amorphous In-Ga oxide (In:Ga = 1:5), Ga atom (bonded to 4 O at 1.85 to 1.88 Å), defect-free, quenched sample 3 by r2SCAN with semicore states (remark: such values missed their lab check; a learned potential made the glass) -> ⁷¹Ga NMR quadrupolar coupling parameter C_Q -10.9 MHz
reaction of H3PO4 with WO2(OH)–OWO2OH (model compound for WO3) that cleaves the W–O linkage in aqueous solution, 1 further explicit water, etchant at 1 mol/L, an alternative to the lowest path found, a path on which the metal first binds the new group by ωB97M-V/SMD//B3LYP-D4 (remark: this method missed its lab check; the metal has fewer neighbors than in many solids, so may react far more easily than its film; the metal may hold too few waters; ωB97M-V's barriers on metals are below measured ones; forms with a further bridge, which can be much lower, were left out) -> ΔG‡(25 °C, largest rise from reactants or any earlier minimum) 42.0 kJ mol⁻¹
aqueous cleavage of the Si-Sb bond of Si(OH)3-SbH2 (a cluster model of antimony-doped silicon) by F⁻, plus 3 explicit H2O, etchant conc. 1 M, proceeding associatively by DLPNO-CCSD(T)/CBS//B3LYP-D4 plus ωB97M-V/SMD solvation (remark: this method missed its lab check; no saddle was found, so a constrained structure stands in for it) -> Gibbs energy at 25 °C of the second transition state, where the silicon–antimony bond breaks, referenced to infinitely separated reactants 13.9 kJ mol⁻¹
amorphous InGaZnO4 (cooled at 270 K/ps), O atom (bonded to 2 In and 1 Ga; 3.31 Å from the defect) at two interstitial H from a split H2 (charge 0; as one H on metal and a hydroxyl; the metals nearest to either H are Zn at 1.7 Å, In at 2.1 Å, Zn at 2.5 Å, Zn at 2.5 Å and In at 2.7 Å) by LAK on r2SCAN geometries (remark: such values missed their lab check; a learned potential made the glass) -> oxygen-17 quadrupolar coupling C_Q 4.61 MHz
HZO (Pc), point defect Ge_{Hf}, total magnetic moment 0 μB for q = 0 and 1 μB for q = -1 by HISS (remark: one charge is never the lowest (negative U); one vibration describes it poorly; such values missed their lab check) -> dimensionless Huang–Rhys coupling constant S for the defect relaxing in charge state 0 from its charge -1 geometry 47, ħω_eff, charge state q = 0, along the 0/-1 configuration coordinate 42 meV, ħω_eff, charge state q = -1, along the 0/-1 configuration coordinate 29 meV
hydroxylated α-Al2O3 substrate, (0001) face, bridging OH site density 15.3 nm⁻², reaction O-AlEt2* + O3 → O-AlEt(CH2CH2-OOOH)* (oxidant's insertion; following O-H* + AlEt3 → O-AlEt2* + C2H6; the grafted Al is bonded to one O and one OH of the surface), lateral cell area of 1.37 nm² by r2SCAN+rVV10 (remark: not checked against measurements; its electronic state is in doubt) -> adsorption energy prior to reaction, negative for binding -0.58 eV
Ta at the Σ9 (111)/(-1-15)[1-10] asymmetric tilt grain boundary in fcc Cu, on Cu sites, solute coverage 3.01 atoms/nm² by r²SCAN (remark: a lower structure may exist; the solute changed the boundary's structure) -> shortest Ta–Ta interatomic distance 2.53 Å, minimum Ta-Cu internuclear distance 2.71 Å, Bader charge on the tantalum solute 0.85 e, expansion normal to the boundary relative to the clean boundary 0.18 Å
amorphous 3:1:1 indium-gallium-zinc oxide, O atom (bonded to 3 In and 1 Zn; 2.50 Å from the defect) at an O vacancy (charge 0; the missing O was bonded to 2 In and 2 Zn; nearest metals Zn at 1.6 Å, Zn at 1.8 Å, In at 1.8 Å, In at 2.5 Å and Zn at 3.7 Å) by r²SCAN (remark: not checked against measurements; a learned potential made the glass; with the core hole its sign may differ) -> O 1s binding energy shift without final-state effects, relative to the O average in the defect-free film 0.22 eV, initial-state O 1s core-level shift (CLS) from the same atom's binding energy in the pristine structure 0.43 eV
monoclinic HfO2 (-111) surface after fluorination (18.3 × 10¹⁴ F atoms/cm²), intact adsorbed MoF6, 0.76 nm⁻² coverage by r2SCAN on r2SCAN+rVV10 geometries (remark: the surface is metastable, as it has a lower form; a bond of the surface opens) -> vacuum-level shift upon adsorption (vs. the adsorbate-free surface) -0.59 eV
ZB ZnS(110) at a coverage of 1 H2S per top-layer Zn (2/3 as H2S*, 1/3 as SH* + H*), band of the S-H stretch of hydrogen-bonded SH2 bonded to Zn (one mode per cell) at the reacting site after the step S-H* + HfCl4 → S-HfCl3* + HCl, A_cell = 1.2 nm² by r2SCAN+rVV10 (remark: the product may have lower forms) -> wave number (harmonic) 2205 cm^-1, harmonic wavenumber with deuterium substituted for hydrogen 1586 cm^-1
wurtzite ZnO (P63mc), Ag on Zn's site next to N on O's site, charge +3, spin 1/2, about Cs symmetry, nucleus: O with 1 N at 1.23 Å, 1.23 Å from the atom with the most spin by r2SCAN on HSE06 geometries (remark: in a test radical the isotropic part was over 25% off the all-electron value) -> isotropic part of the ¹⁷O hyperfine tensor -42.7 MHz, ¹⁷O dipolar hyperfine coupling T (A∥ = a_iso + 2T) -44.3 MHz
reaction Al(EtCp)Cl2* → Al(EtCp)Cl* + Cl* on Al/Ru-terminated RuAl(110) by optB88-vdW//rev-vdW-DF2 (remark: the same calculation in rev-vdW-DF2 missed its lab check) -> transition-state energy referenced to the vapour-phase reactant -2.88 eV
rock salt AlN with Ga on 8.33% of the cation sites and Gd on 8.33% of the cation sites, stress-free, one quasi-random Al40Ga4Gd4N48 cell by r2SCAN+rVV10 (remark: the same calculation in HSE06 missed its lab check; 4f levels left out) -> calculated band-gap energy (counting any defect levels) 3.23 eV
CH2NH2* → CHNH2* + H* on the Al-terminated D0₂₃ ZrAl3(110) surface by harmonic transition-state theory on rev-vdW-DF2 (remark: this method missed its lab check on barriers) -> log10 of the forward rate constant in s⁻¹ at 200 °C -0.3, log10 of the forward rate constant in s⁻¹ at 300 °C 2.0, log10 of the forward rate constant in s⁻¹ at 400 °C 3.6, log10 of the site-normalized backward rate constant in s⁻¹ at unit coverages, 300 °C 8.4
adsorbed titanium atom on freestanding single-layer WSe2 (2H phase) under a biaxial tensile strain of 2% by r2SCAN+rVV10 (remark: such values missed their lab check) -> ε(+2/+1) − E_v -0.15 eV, E_c − ε(+2/+1) 1.61 eV, position of the +2/+1 defect transition level relative to E_vac -5.59 eV, ε(+1/0) − E_v 0.05 eV, E_c − ε(+1/0) 1.41 eV, position of the +1/0 defect transition level relative to E_vac -5.39 eV
4H-SiC(0001), with one H on each top Si atom, after replacing 6.1 H per nm² by I, 0.98 nm² cell by r2SCAN+rVV10 (remark: on the hexagonally stacked one of this polytype's two terraces; this method missed its lab check on level shifts) -> vacuum potential energy step change from the unmodified surface, relative to the deep-slab potential 0.28 eV